DFT results

1. amorphous InGaZnO4, O atom (bonded to 2 In, 1 Ga and 1 Zn; 3.57 Å from the defect) at an O vacancy (charge 0; the missing O was bonded to 3 In and 1 Ga; nearest metals In at 1.8 Å, In at 2.0 Å, In at 2.2 Å, Ga at 2.4 Å and Ga at 3.3 Å): LAK on r²SCAN geometries (remark: such values missed their lab check; a learned potential made the glass) quadrupole coupling C_Q of ¹⁷O -2.93 MHz